First-principles data

methylated amorphous SiO2 with 2.8 × 10¹⁴ Si-CH3/cm² and 1.4 × 10¹⁴ OH/cm² (SiOCH model), Hf(NO3)4 adsorbed, 1.45 nm² periodic slab model by rev-vdW-DF2//r2SCAN+rVV10 (remark: not checked against measurements; one patch of a glass that a learned potential made; the slab may have a lower form) => molecular adsorption energy (negative if bound) -0.84 eV
amorphous Al2O3 surface with 7.2 F atoms per nm², MoF6 adsorbed, 1.11 nm² periodic slab model by r2SCAN+rVV10 (remark: not checked against measurements; a lower, reacted state exists; includes a rearrangement of the surface; one patch of a glass that a learned potential made; the slab has a lower form) => molecular adsorption energy (negative if bound) -2.21 eV